DFT results

PbHg₂F₆ (Immm), (015)-oriented surface
functional: r²SCAN
surface energy per unit area: 0.31 J m⁻²

Mn₆PbSn (P-6m2), (10-10)-oriented surface
functional: r²SCAN
surface energy per unit area: 0.79 J m⁻²

LiMnMoO4F (C2/c)
functional: r²SCAN
enthalpy of formation: -2.37 eV atom⁻¹

Cu₆InP₃ (P4/nmm)
functional: r2SCAN+rVV10
mass per unit volume: 6.81 g/cm3
signed distance to the hull of all other phases (positive above): 47 meV per atom
E_coh: 3.90 eV atom⁻¹
D(EF): 0.35 per eV per atom